Simulation summary

vanadium–tantalum neutral-atom pair in isolation, lowest-energy electronic state found by scalar-relativistic r²SCAN → ΔE from the lowest to the next-lowest electronic configuration found at R = 0.3 Å 0.77 eV, ΔE from the lowest to the next-lowest electronic configuration found at R = 0.35 Å 0.01 eV, ΔE from the lowest to the next-lowest electronic configuration found at R = 0.4 Å 0.93 eV, ΔE from the lowest to the next-lowest electronic configuration found at R = 1.3 Å 0.88 eV, ΔE from the lowest to the next-lowest electronic configuration found at R = 1.4 Å 0.11 eV, ΔE from the lowest to the next-lowest electronic configuration found at R = 1.5 Å 0.53 eV
platinum–mercury neutral-atom pair in isolation, lowest-energy electronic state found by scalar-relativistic r²SCAN → ΔE from the lowest to the next-lowest electronic configuration found at R = 2.4 Å 0.14 eV
barium–lead neutral-atom pair in isolation, lowest-energy electronic state found by scalar-relativistic r²SCAN → ΔE from the lowest to the next-lowest electronic configuration found at R = 0.7 Å 0.05 eV, ΔE from the lowest to the next-lowest electronic configuration found at R = 0.8 Å 0.06 eV, ΔE from the lowest to the next-lowest electronic configuration found at R = 0.9 Å 0.18 eV, ΔE from the lowest to the next-lowest electronic configuration found at R = 1 Å 0.37 eV, ΔE from the lowest to the next-lowest electronic configuration found at R = 2.2 Å 0.75 eV, ΔE from the lowest to the next-lowest electronic configuration found at R = 2.4 Å 0.17 eV
an isolated pair of neutral Ag and Ta atoms, lowest electronic state found by scalar-relativistic r²SCAN → ΔE from the lowest to the next-lowest electronic configuration found at R = 0.45 Å 0.31 eV, ΔE from the lowest to the next-lowest electronic configuration found at R = 0.5 Å 0.51 eV, ΔE from the lowest to the next-lowest electronic configuration found at R = 0.6 Å 0.66 eV, ΔE from the lowest to the next-lowest electronic configuration found at R = 0.7 Å 0.22 eV, ΔE from the lowest to the next-lowest electronic configuration found at R = 0.8 Å 0.66 eV, ΔE from the lowest to the next-lowest electronic configuration found at R = 0.9 Å 0.90 eV
strontium–silver neutral-atom pair in isolation, lowest-energy electronic state found by scalar-relativistic r²SCAN → ΔE from the lowest to the next-lowest electronic configuration found at R = 1.4 Å 0.28 eV, ΔE from the lowest to the next-lowest electronic configuration found at R = 1.5 Å 0.11 eV, ΔE from the lowest to the next-lowest electronic configuration found at R = 1.6 Å 0.05 eV, ΔE from the lowest to the next-lowest electronic configuration found at R = 1.8 Å 0.34 eV, ΔE from the lowest to the next-lowest electronic configuration found at R = 2 Å 0.61 eV, ΔE from the lowest to the next-lowest electronic configuration found at R = 2.2 Å 0.85 eV
magnesium–chromium neutral-atom pair in isolation, lowest-energy electronic state found by scalar-relativistic r²SCAN → ΔE from the lowest to the next-lowest electronic configuration found at R = 1.2 Å 0.14 eV, ΔE from the lowest to the next-lowest electronic configuration found at R = 1.3 Å 0.12 eV, ΔE from the lowest to the next-lowest electronic configuration found at R = 1.4 Å 0.11 eV, ΔE from the lowest to the next-lowest electronic configuration found at R = 1.6 Å 0.15 eV, ΔE from the lowest to the next-lowest electronic configuration found at R = 1.8 Å 0.50 eV, ΔE from the lowest to the next-lowest electronic configuration found at R = 2 Å 0.82 eV
an isolated pair of neutral Sc and Pb atoms, lowest electronic state found by scalar-relativistic r²SCAN → ΔE from the lowest to the next-lowest electronic configuration found at R = 2.4 Å 0.13 eV, ΔE from the lowest to the next-lowest electronic configuration found at R = 2.6 Å 0.02 eV
arsenic–silver neutral-atom pair in isolation, lowest-energy electronic state found by scalar-relativistic r²SCAN (remark: the basis may hold a barely bound electron too tightly) → ΔE from the lowest to the next-lowest electronic configuration found at R = 0.35 Å 0.85 eV
neon–vanadium neutral-atom pair in isolation, lowest-energy electronic state found by scalar-relativistic r²SCAN → ΔE from the lowest to the next-lowest electronic configuration found at R = 1.1 Å 0.27 eV, ΔE from the lowest to the next-lowest electronic configuration found at R = 1.2 Å 0.17 eV, ΔE from the lowest to the next-lowest electronic configuration found at R = 1.3 Å 0.04 eV, ΔE from the lowest to the next-lowest electronic configuration found at R = 1.4 Å 0.27 eV, ΔE from the lowest to the next-lowest electronic configuration found at R = 1.5 Å 0.30 eV, ΔE from the lowest to the next-lowest electronic configuration found at R = 1.6 Å 0.36 eV
potassium–cobalt neutral-atom pair in isolation, lowest-energy electronic state found by scalar-relativistic r²SCAN → ΔE from the lowest to the next-lowest electronic configuration found at R = 1.6 Å 0.46 eV, ΔE from the lowest to the next-lowest electronic configuration found at R = 1.8 Å 0.90 eV, ΔE from the lowest to the next-lowest electronic configuration found at R = 2 Å 0.47 eV, ΔE from the lowest to the next-lowest electronic configuration found at R = 2.2 Å 0.25 eV, ΔE from the lowest to the next-lowest electronic configuration found at R = 2.4 Å 0.15 eV
copper–yttrium neutral-atom pair in isolation, lowest-energy electronic state found by scalar-relativistic r²SCAN → ΔE from the lowest to the next-lowest electronic configuration found at R = 0.25 Å 0.45 eV, ΔE from the lowest to the next-lowest electronic configuration found at R = 0.5 Å 0.59 eV, ΔE from the lowest to the next-lowest electronic configuration found at R = 0.6 Å 0.19 eV, ΔE from the lowest to the next-lowest electronic configuration found at R = 0.7 Å 0.34 eV, ΔE from the lowest to the next-lowest electronic configuration found at R = 0.8 Å 0.68 eV, ΔE from the lowest to the next-lowest electronic configuration found at R = 0.9 Å 0.76 eV
an isolated pair of neutral Ca and Sc atoms, lowest electronic state found by scalar-relativistic r²SCAN → ΔE from the lowest to the next-lowest electronic configuration found at R = 1.8 Å 0.14 eV, ΔE from the lowest to the next-lowest electronic configuration found at R = 2 Å 0.08 eV, ΔE from the lowest to the next-lowest electronic configuration found at R = 2.2 Å 0.18 eV, ΔE from the lowest to the next-lowest electronic configuration found at R = 2.4 Å 0.19 eV, ΔE from the lowest to the next-lowest electronic configuration found at R = 2.6 Å 0.44 eV, ΔE from the lowest to the next-lowest electronic configuration found at R = 2.8 Å 0.40 eV
an isolated pair of neutral Pt and Pb atoms, lowest electronic state found by scalar-relativistic r²SCAN → ΔE from the lowest to the next-lowest electronic configuration found at R = 1.4 Å 0.25 eV, ΔE from the lowest to the next-lowest electronic configuration found at R = 1.5 Å 0.08 eV, ΔE from the lowest to the next-lowest electronic configuration found at R = 1.6 Å 0.67 eV
beryllium–mercury neutral-atom pair in isolation, lowest-energy electronic state found by scalar-relativistic r²SCAN → ΔE from the lowest to the next-lowest electronic configuration found at R = 1.3 Å 0.25 eV, ΔE from the lowest to the next-lowest electronic configuration found at R = 1.4 Å 0.18 eV, ΔE from the lowest to the next-lowest electronic configuration found at R = 1.5 Å 0.08 eV, ΔE from the lowest to the next-lowest electronic configuration found at R = 1.6 Å 0.04 eV, ΔE from the lowest to the next-lowest electronic configuration found at R = 1.8 Å 0.32 eV, ΔE from the lowest to the next-lowest electronic configuration found at R = 2 Å 0.63 eV
tellurium–xenon neutral-atom pair in isolation, lowest-energy electronic state found by scalar-relativistic r²SCAN → ΔE from the lowest to the next-lowest electronic configuration found at R = 2.6 Å 0.76 eV, ΔE from the lowest to the next-lowest electronic configuration found at R = 2.8 Å 0.07 eV, ΔE from the lowest to the next-lowest electronic configuration found at R = 3 Å 0.44 eV, ΔE from the lowest to the next-lowest electronic configuration found at R = 3.25 Å 0.53 eV, ΔE from the lowest to the next-lowest electronic configuration found at R = 3.5 Å 0.29 eV, ΔE from the lowest to the next-lowest electronic configuration found at R = 3.75 Å 0.16 eV
rubidium–cesium neutral-atom pair in isolation, lowest-energy electronic state found by scalar-relativistic r²SCAN → ΔE from the lowest to the next-lowest electronic configuration found at R = 0.35 Å 0.28 eV, ΔE from the lowest to the next-lowest electronic configuration found at R = 0.4 Å 0.66 eV, ΔE from the lowest to the next-lowest electronic configuration found at R = 0.5 Å 0.03 eV, ΔE from the lowest to the next-lowest electronic configuration found at R = 1 Å 0.84 eV, ΔE from the lowest to the next-lowest electronic configuration found at R = 1.1 Å 0.20 eV, ΔE from the lowest to the next-lowest electronic configuration found at R = 1.2 Å 0.17 eV
cadmium–osmium neutral-atom pair in isolation, lowest-energy electronic state found by scalar-relativistic r²SCAN → ΔE from the lowest to the next-lowest electronic configuration found at R = 1.8 Å 0.31 eV, ΔE from the lowest to the next-lowest electronic configuration found at R = 2 Å 0.18 eV, ΔE from the lowest to the next-lowest electronic configuration found at R = 2.2 Å 0.21 eV, ΔE from the lowest to the next-lowest electronic configuration found at R = 2.4 Å 0.13 eV, ΔE from the lowest to the next-lowest electronic configuration found at R = 2.6 Å 0.05 eV
beryllium–bromine neutral-atom pair in isolation, lowest-energy electronic state found by scalar-relativistic r²SCAN → ΔE from the lowest to the next-lowest electronic configuration found at R = 0.5 Å 0.81 eV, ΔE from the lowest to the next-lowest electronic configuration found at R = 0.6 Å 0.91 eV
an isolated pair of neutral Co and Au atoms, lowest electronic state found by scalar-relativistic r²SCAN → ΔE from the lowest to the next-lowest electronic configuration found at R = 1.2 Å 0.03 eV, ΔE from the lowest to the next-lowest electronic configuration found at R = 1.3 Å 0.02 eV, ΔE from the lowest to the next-lowest electronic configuration found at R = 1.4 Å 0.20 eV, ΔE from the lowest to the next-lowest electronic configuration found at R = 1.5 Å 0.20 eV, ΔE from the lowest to the next-lowest electronic configuration found at R = 1.6 Å 0.03 eV, ΔE from the lowest to the next-lowest electronic configuration found at R = 1.8 Å 0.15 eV
rubidium–molybdenum neutral-atom pair in isolation, lowest-energy electronic state found by scalar-relativistic r²SCAN → ΔE from the lowest to the next-lowest electronic configuration found at R = 0.5 Å 0.46 eV, ΔE from the lowest to the next-lowest electronic configuration found at R = 0.7 Å 0.62 eV, ΔE from the lowest to the next-lowest electronic configuration found at R = 0.8 Å 0.15 eV, ΔE from the lowest to the next-lowest electronic configuration found at R = 0.9 Å 0.07 eV, ΔE from the lowest to the next-lowest electronic configuration found at R = 1 Å 0.29 eV, ΔE from the lowest to the next-lowest electronic configuration found at R = 1.1 Å 0.26 eV
sulfur–ruthenium neutral-atom pair in isolation, lowest-energy electronic state found by scalar-relativistic r²SCAN → ΔE from the lowest to the next-lowest electronic configuration found at R = 0.6 Å 0.49 eV, ΔE from the lowest to the next-lowest electronic configuration found at R = 0.7 Å 0.21 eV, ΔE from the lowest to the next-lowest electronic configuration found at R = 0.8 Å 0.10 eV, ΔE from the lowest to the next-lowest electronic configuration found at R = 1 Å 0.99 eV, ΔE from the lowest to the next-lowest electronic configuration found at R = 1.1 Å 0.19 eV, ΔE from the lowest to the next-lowest electronic configuration found at R = 1.2 Å 0.22 eV
an isolated pair of neutral H and Re atoms, lowest electronic state found by scalar-relativistic r²SCAN → ΔE from the lowest to the next-lowest electronic configuration found at R = 1.3 Å 0.48 eV, ΔE from the lowest to the next-lowest electronic configuration found at R = 1.4 Å 0.46 eV
neon–mercury neutral-atom pair in isolation, lowest-energy electronic state found by scalar-relativistic r²SCAN → ΔE from the lowest to the next-lowest electronic configuration found at R = 0.25 Å 0.40 eV, ΔE from the lowest to the next-lowest electronic configuration found at R = 0.3 Å 0.75 eV, ΔE from the lowest to the next-lowest electronic configuration found at R = 0.35 Å 0.96 eV, ΔE from the lowest to the next-lowest electronic configuration found at R = 0.4 Å 0.56 eV, ΔE from the lowest to the next-lowest electronic configuration found at R = 0.5 Å 0.91 eV, ΔE from the lowest to the next-lowest electronic configuration found at R = 1 Å 0.54 eV
scandium–hafnium neutral-atom pair in isolation, lowest-energy electronic state found by scalar-relativistic r²SCAN → ΔE from the lowest to the next-lowest electronic configuration found at R = 0.3 Å 0.94 eV, ΔE from the lowest to the next-lowest electronic configuration found at R = 0.35 Å 0.53 eV, ΔE from the lowest to the next-lowest electronic configuration found at R = 0.4 Å 0.95 eV, ΔE from the lowest to the next-lowest electronic configuration found at R = 0.6 Å 0.98 eV, ΔE from the lowest to the next-lowest electronic configuration found at R = 0.7 Å 0.78 eV, ΔE from the lowest to the next-lowest electronic configuration found at R = 0.8 Å 0.27 eV
molybdenum–lead neutral-atom pair in isolation, lowest-energy electronic state found by scalar-relativistic r²SCAN → ΔE from the lowest to the next-lowest electronic configuration found at R = 0.4 Å 0.86 eV, ΔE from the lowest to the next-lowest electronic configuration found at R = 0.5 Å 0.15 eV, ΔE from the lowest to the next-lowest electronic configuration found at R = 1.3 Å 0.43 eV, ΔE from the lowest to the next-lowest electronic configuration found at R = 1.4 Å 0.40 eV, ΔE from the lowest to the next-lowest electronic configuration found at R = 1.5 Å 0.55 eV, ΔE from the lowest to the next-lowest electronic configuration found at R = 1.6 Å 0.45 eV
an isolated pair of neutral Be and Bi atoms, lowest electronic state found by scalar-relativistic r²SCAN → ΔE from the lowest to the next-lowest electronic configuration found at R = 0.6 Å 0.15 eV, ΔE from the lowest to the next-lowest electronic configuration found at R = 0.7 Å 0.80 eV, ΔE from the lowest to the next-lowest electronic configuration found at R = 0.8 Å 0.20 eV, ΔE from the lowest to the next-lowest electronic configuration found at R = 0.9 Å 0.33 eV, ΔE from the lowest to the next-lowest electronic configuration found at R = 1 Å 0.65 eV, ΔE from the lowest to the next-lowest electronic configuration found at R = 1.1 Å 0.74 eV
yttrium–tellurium neutral-atom pair in isolation, lowest-energy electronic state found by scalar-relativistic r²SCAN → ΔE from the lowest to the next-lowest electronic configuration found at R = 0.35 Å 0.61 eV, ΔE from the lowest to the next-lowest electronic configuration found at R = 0.4 Å 0.06 eV, ΔE from the lowest to the next-lowest electronic configuration found at R = 0.45 Å 0.46 eV, ΔE from the lowest to the next-lowest electronic configuration found at R = 0.5 Å 0.77 eV, ΔE from the lowest to the next-lowest electronic configuration found at R = 1.1 Å 0.27 eV, ΔE from the lowest to the next-lowest electronic configuration found at R = 1.2 Å 0.58 eV
sodium–gold neutral-atom pair in isolation, lowest-energy electronic state found by scalar-relativistic r²SCAN → ΔE from the lowest to the next-lowest electronic configuration found at R = 0.25 Å 0.36 eV, ΔE from the lowest to the next-lowest electronic configuration found at R = 0.3 Å 0.40 eV, ΔE from the lowest to the next-lowest electronic configuration found at R = 0.4 Å 0.65 eV, ΔE from the lowest to the next-lowest electronic configuration found at R = 0.45 Å 0.62 eV, ΔE from the lowest to the next-lowest electronic configuration found at R = 0.8 Å 0.99 eV, ΔE from the lowest to the next-lowest electronic configuration found at R = 0.9 Å 0.56 eV
an isolated pair of neutral Sb and Hg atoms, lowest electronic state found by scalar-relativistic r²SCAN → ΔE from the lowest to the next-lowest electronic configuration found at R = 0.4 Å 0.58 eV, ΔE from the lowest to the next-lowest electronic configuration found at R = 0.5 Å 0.27 eV, ΔE from the lowest to the next-lowest electronic configuration found at R = 0.6 Å 0.44 eV, ΔE from the lowest to the next-lowest electronic configuration found at R = 0.8 Å 0.08 eV, ΔE from the lowest to the next-lowest electronic configuration found at R = 0.9 Å 0.46 eV, ΔE from the lowest to the next-lowest electronic configuration found at R = 1.2 Å 0.44 eV
copper–tantalum neutral-atom pair in isolation, lowest-energy electronic state found by scalar-relativistic r²SCAN → ΔE from the lowest to the next-lowest electronic configuration found at R = 0.35 Å 0.77 eV, ΔE from the lowest to the next-lowest electronic configuration found at R = 0.6 Å 0.63 eV, ΔE from the lowest to the next-lowest electronic configuration found at R = 0.7 Å 0.80 eV, ΔE from the lowest to the next-lowest electronic configuration found at R = 1 Å 0.96 eV, ΔE from the lowest to the next-lowest electronic configuration found at R = 1.1 Å 0.72 eV, ΔE from the lowest to the next-lowest electronic configuration found at R = 1.2 Å 0.52 eV
manganese–tellurium neutral-atom pair in isolation, lowest-energy electronic state found by scalar-relativistic r²SCAN → ΔE from the lowest to the next-lowest electronic configuration found at R = 1.8 Å 0.89 eV
carbon–silver neutral-atom pair in isolation, lowest-energy electronic state found by scalar-relativistic r²SCAN → ΔE from the lowest to the next-lowest electronic configuration found at R = 1 Å 0.01 eV, ΔE from the lowest to the next-lowest electronic configuration found at R = 1.1 Å 0.13 eV, ΔE from the lowest to the next-lowest electronic configuration found at R = 1.2 Å 0.21 eV, ΔE from the lowest to the next-lowest electronic configuration found at R = 1.3 Å 0.25 eV, ΔE from the lowest to the next-lowest electronic configuration found at R = 1.4 Å 0.25 eV, ΔE from the lowest to the next-lowest electronic configuration found at R = 1.5 Å 0.25 eV